| Compound | Symmetry | Case | Theory | Remark | Result |
|---|---|---|---|---|---|
| Co2NiCu2 | R-3m | (10-11) surface, 4.3 Å film | PBEsol+DMFT | - | maximum long-time d-shell magnetic moment in the paramagnetic phase 1.643 Bohr magnetons; maximum equal-time d-shell moment 1.871 Bohr magnetons; m*/m$_{band}$ 4.493 |
| W7Mo5 | C2/m | - | EAM (force field) | - | K$_0$ 291 GPa |
| B$_2$CS | I-42d, tetragonal | - | DD-r2SCANH | - | calculated band gap 2.37 eV |
| Zr$_5$Ru$_4$Ni intermetallic | P4/mmm, tetragonal | (110) surface plane, 6.8 Å thick film | LDA | doubtful: it includes the strain energy of another functional's geometry | surface energy per unit area 2.41 J m⁻² |